Computed values

With DD-r2SCAN, we obtain for Sn(Ga)–Li(Ga) in gallium nitride (most favourable atomic arrangement for each defect charge) (remark: not checked against measurements) a lowest eigenvalue of the elastic dipole tensor in charge state 0 (positive for lattice expansion) of 8.6 eV, an intermediate eigenvalue of the elastic dipole tensor in charge state 0 (positive for lattice expansion) of 10.0 eV and a highest principal component of the elastic dipole tensor, P_max (charge state 0, positive for expansion of the host) of 12.3 eV.

Calculations on Sn on Si's site next to a vacancy of Si in 3C-SiC in F-43m (in the lowest form on its migration path) with r²SCAN (remark: not checked against measurements) yield a lowest principal value of the elastic dipole tensor for q = +1, E_F = E_VBM (positive = expansive) of -17.4 eV, a median eigenvalue of P_ij for q = +1 and E_F = E_v (positive = lattice expansion) of -5.6 eV and a largest eigenvalue of the defect force-dipole tensor at charge +1, with the Fermi level at the valence band edge (positive when the defect expands the lattice) of 15.6 eV.

Calculations on Te(Si)–Bi(Si) in silicon (most favourable atomic arrangement for each defect charge) with DD-r2SCAN yield a lowest principal value of the elastic dipole tensor for q = +1, E_F = E_VBM (positive = expansive) of 14.8 eV, a median eigenvalue of P_ij for q = +1 and E_F = E_v (positive = lattice expansion) of 14.8 eV and a largest eigenvalue of the defect force-dipole tensor at charge +1, with the Fermi level at the valence band edge (positive when the defect expands the lattice) of 20.2 eV.

With r²SCAN, we obtain for Ga(Al)–C(N) in aluminum nitride (most favourable atomic arrangement for each defect charge) (remark: not checked against measurements) a lowest eigenvalue of the elastic dipole tensor in charge state 0 (positive for lattice expansion) of 3.8 eV, an intermediate eigenvalue of the elastic dipole tensor in charge state 0 (positive for lattice expansion) of 8.9 eV and a highest principal component of the elastic dipole tensor, P_max (charge state 0, positive for expansion of the host) of 9.6 eV.

With DD-r2SCAN, we obtain for Vac(Hf)–Nb(Hf) in monoclinic hafnium oxide in P2₁/c (most favourable atomic arrangement for each defect charge) (remark: not checked against measurements) a lowest principal value of the elastic dipole tensor for q = -3, E_F = E_VBM (positive = expansive) of 0.4 eV, a median eigenvalue of P_ij for q = -3 and E_F = E_v (positive = lattice expansion) of 0.7 eV and a largest eigenvalue of the defect force-dipole tensor at charge -3, with the Fermi level at the valence band edge (positive when the defect expands the lattice) of 15.7 eV.

Calculations on Vac(Al)–Zn(Al) in alpha-alumina (most favourable atomic arrangement for each defect charge) with DD-r2SCAN (remark: the pair may not be bound; the supercell may bias an open shell's anisotropy; not checked against measurements) yield a lowest principal value of the elastic dipole tensor for q = -3, E_F = E_VBM (positive = expansive) of 8.6 eV, a median eigenvalue of P_ij for q = -3 and E_F = E_v (positive = lattice expansion) of 25.4 eV and a largest eigenvalue of the defect force-dipole tensor at charge -3, with the Fermi level at the valence band edge (positive when the defect expands the lattice) of 28.8 eV.